{"formula": "Pd2Sn", "sg": "P-62m", "case": "(10-10) surface, 12.8 Å film", "xc": "DFT (PBEsol)", "near-Fermi-level density of states (DOS, window half-width ≈ 0.2 eV) [states/eV per atom]": 0.329}